crystal, symmetry, theory, result
hexagonal Zr6FeSi2 (zirconium iron silicide), No. 189, r²SCAN, number of 4d electrons per zirconium atom in filled states 3.1; band center ε_4d − EF of occupied Zr states -1.60 eV; number of 3d electrons per iron atom in filled states 6.8; band center ε_3d − EF of occupied Fe states -2.32 eV; number of 3p electrons per silicon atom in filled states 3.1; band center ε_3p − EF of occupied Si states -2.53 eV
SrV(PO4)2, P-1, r2SCAN+U, number of 3d electrons per vanadium atom in filled states 2.9; V 3d-band center vs. VBM (occupied states) -3.33 eV; number of 3p electrons per phosphorus atom in filled states 1.0; P 3p-band center vs. VBM (occupied states) -5.49 eV; number of 2p electrons per oxygen atom in filled states 5.0; O 2p-band center vs. VBM (occupied states) -3.36 eV
trigonal IrNiO6Te, No. 163, r2SCAN+U, number of 3d electrons per nickel atom in filled states 8.2; band center ε_3d − EF of occupied Ni states -3.81 eV; number of 5d electrons per iridium atom in filled states 6.7; band center ε_5d − EF of occupied Ir states -3.38 eV; number of 5s electrons per tellurium atom in filled states 0.8; band center ε_5s − EF of occupied Te states -10.52 eV
BaGdO3, Imma, r²SCAN, number of 5p electrons per barium atom in filled states 5.9; band center ε_5p − EF of occupied Ba states -10.70 eV; number of 5d electrons per gadolinium atom in filled states 1.4; band center ε_5d − EF of occupied Gd states -2.24 eV; number of 4f electrons per gadolinium atom in filled states 7.0; band center ε_4f − EF of occupied Gd states -2.46 eV
CuAu8In2, Immm, r²SCAN, number of 3d electrons per copper atom in filled states 9.8; band center ε_3d − EF of occupied Cu states -2.31 eV; number of 5d electrons per gold atom in filled states 9.7; band center ε_5d − EF of occupied Au states -4.64 eV; number of 5s electrons per indium atom in filled states 1.4; band center ε_5s − EF of occupied In states -5.93 eV
tetragonal intermetallic La2Pd3AgAl4, No. 115, r²SCAN, number of 4d electrons per silver atom in filled states 9.7; band center ε_4d − EF of occupied Ag states -5.64 eV; number of 3p electrons per aluminum atom in filled states 2.1; band center ε_3p − EF of occupied Al states -2.50 eV
h-InMnO3, No. 185, r2SCAN+U, number of 3d electrons per manganese atom in filled states 4.9; Mn 3d-band center vs. VBM (occupied states) -3.32 eV; number of 5s electrons per indium atom in filled states 0.5; In 5s-band center vs. VBM (occupied states) -5.64 eV; number of 5p electrons per indium atom in filled states 0.7; In 5p-band center vs. VBM (occupied states) -4.03 eV
orthorhombic intermetallic ZrPdZn2, No. 63, r²SCAN, number of 4d electrons per zirconium atom in filled states 3.3; band center ε_4d − EF of occupied Zr states -1.99 eV; number of 4d electrons per palladium atom in filled states 9.4; band center ε_4d − EF of occupied Pd states -3.64 eV; number of 3d electrons per zinc atom in filled states 9.9; band center ε_3d − EF of occupied Zn states -7.34 eV
triclinic C16H12I2N4O2, No. 2, r2SCAN+rVV10, number of 2p electrons per nitrogen atom in filled states 3.3; N 2p-band center vs. VBM (occupied states) -4.93 eV; number of 5p electrons per iodine atom in filled states 4.9; I 5p-band center vs. VBM (occupied states) -2.05 eV
cubic Sr4ScTi3O12 (strontium scandium titanium oxide), No. 229, r²SCAN, number of 3d electrons per scandium atom in filled states 1.3; band center ε_3d − EF of occupied Sc states -2.61 eV; number of 3d electrons per titanium atom in filled states 2.0; band center ε_3d − EF of occupied Ti states -3.16 eV; number of 2p electrons per oxygen atom in filled states 5.0; band center ε_2p − EF of occupied O states -2.03 eV
orthorhombic intermetallic La2NiPt, No. 38, r²SCAN, number of 5d electrons per lanthanum atom in filled states 2.2; band center ε_5d − EF of occupied La states -2.30 eV; number of 4f electrons per lanthanum atom in filled states 0.2; band center ε_4f − EF of occupied La states -2.02 eV; number of 3d electrons per nickel atom in filled states 8.9; band center ε_3d − EF of occupied Ni states -1.60 eV
TaMoCo6, Pmm2, r²SCAN, number of 5d electrons per tantalum atom in filled states 4.2; band center ε_5d − EF of occupied Ta states -3.07 eV; number of 4d electrons per molybdenum atom in filled states 5.4; band center ε_4d − EF of occupied Mo states -3.08 eV; number of 3d electrons per cobalt atom in filled states 7.7; band center ε_3d − EF of occupied Co states -2.59 eV
monoclinic CEuI2N2Sr, No. 8, r²SCAN, number of 5d electrons per europium atom in filled states 0.9; Eu 5d-band center vs. VBM (occupied states) -4.96 eV; number of 4f electrons per europium atom in filled states 7.0; Eu 4f-band center vs. VBM (occupied states) -0.09 eV; number of 2p electrons per carbon atom in filled states 1.9; C 2p-band center vs. VBM (occupied states) -7.54 eV
trigonal FrGaCr2O8 (francium gallium chromium oxide), No. 147, r2SCAN+U, number of 4s electrons per gallium atom in filled states 0.4; Ga 4s-band center vs. VBM (occupied states) -6.25 eV; number of 4p electrons per gallium atom in filled states 0.7; Ga 4p-band center vs. VBM (occupied states) -4.29 eV; number of 3d electrons per chromium atom in filled states 3.9; Cr 3d-band center vs. VBM (occupied states) -3.51 eV
monoclinic Br2I4Rb2Re, No. 12, r2SCAN+rVV10, number of 4p electrons per bromine atom in filled states 5.4; Br 4p-band center vs. VBM (occupied states) -2.34 eV
cubic intermetallic UNiSn, No. 216, r²SCAN, number of 6d electrons per uranium atom in filled states 3.0; band center ε_6d − EF of occupied U states -2.51 eV; number of 5f electrons per uranium atom in filled states 2.8; band center ε_5f − EF of occupied U states -0.88 eV; number of 3d electrons per nickel atom in filled states 8.8; band center ε_3d − EF of occupied Ni states -2.16 eV
Sr2CuGaO3S, P4/nmm, r²SCAN, number of 3d electrons per copper atom in filled states 9.8; Cu 3d-band center vs. VBM (occupied states) -2.06 eV; number of 4s electrons per gallium atom in filled states 0.5; Ga 4s-band center vs. VBM (occupied states) -7.59 eV; number of 4p electrons per gallium atom in filled states 0.8; Ga 4p-band center vs. VBM (occupied states) -5.09 eV
triclinic C6H14N4O6Zn, No. 2, r2SCAN+rVV10, number of 2p electrons per nitrogen atom in filled states 4.2; N 2p-band center vs. VBM (occupied states) -4.81 eV; number of 1s electrons per hydrogen atom in filled states 0.5; H 1s-band center vs. VBM (occupied states) -5.75 eV
tetragonal TiNi15Ge4 (titanium nickel germanide), No. 123, r²SCAN, number of 3d electrons per titanium atom in filled states 2.9; band center ε_3d − EF of occupied Ti states -2.78 eV; number of 3d electrons per nickel atom in filled states 8.9; band center ε_3d − EF of occupied Ni states -2.01 eV; number of 4s electrons per germanium atom in filled states 1.5; band center ε_4s − EF of occupied Ge states -9.82 eV
monoclinic intermetallic Rh4Pt3Sn, No. 12, r²SCAN, number of 5p electrons per tin atom in filled states 2.6; band center ε_5p − EF of occupied Sn states -4.65 eV
Mg3ZrAu2, Pmc21, r²SCAN, number of 4d electrons per zirconium atom in filled states 3.4; band center ε_4d − EF of occupied Zr states -1.85 eV; number of 5d electrons per gold atom in filled states 9.7; band center ε_5d − EF of occupied Au states -5.18 eV
Sr2EuRuO6, P21/c, r²SCAN, number of 5d electrons per europium atom in filled states 1.3; Eu 5d-band center vs. VBM (occupied states) -3.07 eV; number of 4f electrons per europium atom in filled states 6.2; Eu 4f-band center vs. VBM (occupied states) -0.99 eV; number of 4d electrons per ruthenium atom in filled states 5.5; Ru 4d-band center vs. VBM (occupied states) -4.19 eV
orthorhombic Cs2CoCrS4 (cesium cobalt chromium sulfide), No. 70, r2SCAN+rVV10, number of 5p electrons per cesium atom in filled states 6.0; Cs 5p-band center vs. VBM (occupied states) -8.81 eV; number of 3d electrons per cobalt atom in filled states 7.5; Co 3d-band center vs. VBM (occupied states) -3.23 eV; number of 3d electrons per chromium atom in filled states 5.0; Cr 3d-band center vs. VBM (occupied states) -3.10 eV
monoclinic Sr2Pd6InGe (strontium palladium indium germanide), No. 12, r²SCAN, number of 4d electrons per palladium atom in filled states 9.5; band center ε_4d − EF of occupied Pd states -2.80 eV; number of 5s electrons per indium atom in filled states 1.3; band center ε_5s − EF of occupied In states -6.06 eV; number of 5p electrons per indium atom in filled states 2.3; band center ε_5p − EF of occupied In states -2.50 eV